Calculated properties

hybrid DFT (HSE06) gives V_O defect in amorphous Al-Sn-Zn oxide, Al/Sn/Zn = 1/2/4 (mean over 3 sites with 1 Sn + 3 Zn around the O site) (remark: a learned potential made the glass; probably too shallow; leaves out levels buried in the valence band) an occupied KS defect level relative to the CBM, charge state 0 of -1.41 eV.